First-principles data

An In atom (bonded to 6 O; 3.14 Å from the defect) at interstitial H (charge -1; as a hydroxyl; nearest metals Ga at 2.4 Å, In at 2.7 Å, In at 2.9 Å, Zn at 2.9 Å and In at 3.1 Å) in amorphous In-Ga-Zn-O (In:Ga:Zn = 2:1:1) was studied in HSE06 on r2SCAN geometries (remark: such values missed their lab check, which had only other elements; a learned potential made the glass; the structure isn't a minimum in HSE06; it may ionize in a larger cell; metals trap two of the electrons, and in HSE06 such forms are almost never as stable as charge +1; includes a lasting rearrangement of the glass), where its ¹¹⁵In C_Q equals 241 MHz.
the product complex of the gas-phase silylation Rh(CH2CHCH2)(CO)2 + SiH4 → Rh(SiH3)(CO)2 + CH3CHCH2 (singlet) was studied in ωB97X-D3(BJ), where its r_Rh–C (bond cleaved in the reaction) equals 2.29 angstrom, its Rh–C Mayer BO (bond cleaved in the reaction) equals 0.93, its r_H–Si (bond cleaved in the reaction) equals 4.77 angstrom, its H–Si Mayer BO (bond cleaved in the reaction) equals 0.00, its rhodium–silicon distance for the bond that the reaction forms equals 2.37 angstrom and its Mayer bond order of the Rh–Si bond formed in the reaction equals 0.78.
Within PBEsol (partly with r2SCAN force constants) + T-matrix and Boltzmann transport, interstitial Cr in cubic BAs (F-43m) (neutral, 1e20 defects/cm³) (remark: the same calculation in r2SCAN missed its lab check; from a small supercell, whose images affect the defect strongly) is found to have a lattice thermal conductivity at 300 K with a boundary scattering length of 20 nm of 14.8 W m-1 K-1, a lattice thermal conductivity at 300 K with a boundary scattering length of 100 nm of 32.1 W m-1 K-1 and a lattice thermal conductivity at 300 K with a boundary scattering length of 1000 nm of 58.3 W m-1 K-1.
B1 MgO ((111) film clamped to the lattice of VN, space group R-3m, pseudocubic axes a ≤ b ≤ c) was studied in DFT (PBEsol) (remark: the same calculation in PBEsol on the r2SCAN+rVV10 structure missed its lab check), where its ion-clamped dielectric constant in the a direction equals 3.12, its high-frequency relative permittivity ε_∞ in the b direction equals 3.12 and its cc component of the high-frequency dielectric tensor ε_∞ equals 3.12.